formula	space group	theory	remark	result
ordered In₀.₂Ga₀.₈Sb	R3m, #160	PBE	-	atomic volume 31 A^3/atom
In4GaSb5	R3m	revPBE+D3(BJ)	doubtful	density of states within about 0.4 eV of the Fermi energy 0.043 states/eV per atom